Y2CrN [R-3m] by LDA (remark: doubtful: it includes the strain energy of another functional's geometry) => formation enthalpy -0.40 eV atom⁻¹
Ta4P4TeSe3 [C2] by SG4 => formation enthalpy -0.70 eV atom⁻¹
Zn2Hg2SeS3 [P1] by SevenNet-0 (machine-learned potential) => formation enthalpy -0.37 eV atom⁻¹
Hf2NbGe [P4/mmm] by MS-B86bl => formation enthalpy -0.38 eV atom⁻¹
Au3Sn [Pmmn] by HSE06 => formation enthalpy -0.05 eV atom⁻¹
MgYNO [Pmc2_1] by r2SCAN => formation enthalpy -2.35 eV atom⁻¹
MgRhNiIn [F-43m] by rVV10 => formation enthalpy -0.34 eV atom⁻¹
ScRh2Ag [P4/mmm] by r2SCAN+rVV10 => formation enthalpy -0.46 eV atom⁻¹